First-principles data

When cubic Nb₆IrPt (Pm-3) is calculated with PBEsol, the formation energy is -0.44 eV/atom.